DFT results

Calculations on antifluorite Li2S (No. 225) with GW (G₀W₀@PBE) yield a calculated band gap of 5.09 eV.

Calculations on orthorhombic ordered Sn0.25Si0.75O2 (No. 65) with HSE06 yield a calculated band gap of 5.36 eV.

With HSEsol, we obtain for triclinic CoNiPt2 (No. 2) a calculated band gap of 0.00 eV.

With HSEsol, we obtain for orthorhombic CsF5KMoO (No. 44) (+2% biaxial strain in the (010) plane) a calculated band gap of 3.27 eV.

Calculations on PbCdSe2 (Pmc21) with HSE06 yield a calculated band gap of 2.03 eV.

Calculations on V4Cu (Fmmm) (at 12 GPa) with PBEsol yield a calculated band gap of 0.00 eV.

Calculations on rhombohedral AgBr3 (No. 166) with HSE06 yield a calculated band gap of 1.56 eV.

Calculations on monoclinic C14H24CoN2O15P4 (No. 15) with rVV10 yield a calculated band gap of 0.85 eV.

Calculations on monoclinic ordered WS1.5Se0.5 (No. 8) (-1.2% biaxial strain in the (100) plane) with HSE06@PBE yield a calculated band gap of 1.49 eV.

With HSE06+D3(BJ), we obtain for 1T-SiTe2 (+2.4% uniaxial strain along [1-100]) a calculated band gap of 0.00 eV.

With PBEsol, we obtain for monoclinic GeIn2Sn5Ti4 (No. 8) a calculated band gap of 0.00 eV.

With HISS, we obtain for Cu4PbSiS4Se2 (Cm) (-1.2% biaxial strain in the (001) plane) (remark: doubtful) a calculated band gap of 0.30 eV.

Calculations on tetragonal CdPb3Se4 (No. 139) with SG4 yield a calculated band gap of 0.00 eV.

Calculations on orthorhombic Bi2GaSc (No. 40) with HSE06 yield a calculated band gap of 0.00 eV.

In the lab, O2Ru (phase not stated) shows a band gap of 0 eV (metallic, no gap). Calculations on modified-fluorite O2Ru with r²SCAN yield a calculated band gap of 0.00 eV.

With HSE06, we obtain for MgSn2Bi2 (R-3m) a calculated band gap of 0.00 eV.

With r²SCAN+rVV10, we obtain for Sn2HfGeO6 (R3) (on the lattice of Sn2HfSiO6) a calculated band gap of 1.99 eV.

With r²SCANh, we obtain for Zn2In2S2Se3 (P-3m1) a calculated band gap of 1.21 eV.

Calculations on monoclinic Ge2H8NO2P (No. 14) with HSE06+D3 yield a calculated band gap of 4.45 eV.

Calculations on Fe2AuCo2NiGa2 (P-4m2) with r²SCAN (remark: doubtful: it relaxed to a cell whose proportions differ from the given one's by over 8%) yield a calculated band gap of 0.00 eV.

With vdW-DF, we obtain for hexagonal Ni3Si2V (No. 187) a calculated band gap of 0.00 eV.

With SOGGA11, we obtain for trigonal As2Ge2Te5 (No. 164) (+0.5% uniaxial strain along [0001]) a calculated band gap of 0.26 eV.

Calculations on cubic Cs3F6Rh (No. 225) with BLYP yield a calculated band gap of 2.30 eV.

With rev-vdW-DF2, we obtain for trigonal SSe7Sn2Ti2 (No. 156) a calculated band gap of 0.00 eV.

Calculations on LaCdIn2Al4 (P4/mmm) (-1.5% uniaxial strain along [110]) with HSE12s yield a calculated band gap of 0.00 eV.

Calculations on rhombohedral ordered CdS0.25Te0.75 (No. 160) (on the lattice of Hg4STe3) with HSEsol yield a calculated band gap of 0.94 eV.

With WC, we obtain for monoclinic LuSe4Ta (No. 13) (+1.8% shear strain between [001] and [010]) a calculated band gap of 0.50 eV.

Calculations on tetragonal Al3Co2Fe (No. 123) with PBEsol yield a calculated band gap of 0.00 eV.

Calculations on CaLaAuCu (F-43m) with HSE06 yield a calculated band gap of 0.00 eV.

With DD-r²SCANH, we obtain for orthorhombic Au2CaS4Si (No. 23) (on the lattice of SrAu2SiS4) a calculated band gap of 2.50 eV.

With LDA, we obtain for trigonal Au2InNi2Pd (No. 156) a calculated band gap of 0.00 eV.

Calculations on Nb2PbO6 (C2/c) with GW (G₀W₀@HSE06) yield a calculated band gap of 4.62 eV.